DFT results

1. Si(100)-(2×1), with one F on each dimer atom, surface Si atom (bonded to F and 2 Si, and to C of the adsorbate; 1.4 Å below the adsorbate-free surface's top heavy atom) beside reacted HCOOH (inserted into a surface Si-Si bond), coverage 0.85 per nm²: HSE06 ΔSCF on r²SCAN+rVV10 geometries (remark: other products may be lower) Si 2p3/2 binding energy (referenced to the vacuum level of the adsorbate-free surface, calibrated to one measured line) 107.09 eV, Si 2p3/2 binding energy shift relative to the substrate peak 1.37 eV
2. clean β-Si₃N₄(0001) surface, Si atom (in H6NSi3; bonded to 2 H and N, and to N of the surface; Si-N 1.72 Å, Si-surface N 1.69 Å) of reacted trisilylamine (split into H6NSi3 (on N and Si) and 3 × H (on Si)), θ = 0.67 nm⁻²: HSE06 ΔSCF on r²SCAN+rVV10 geometries (remark: its lab check passed, but had no case like this; the surface is metastable, as it has a lower form; other products may be lower) Si 2p3/2 binding energy (referenced to the vacuum level of the adsorbate-free surface, calibrated to one measured line) 108.03 eV, Si 2p3/2 binding energy shift relative to the substrate peak 1.22 eV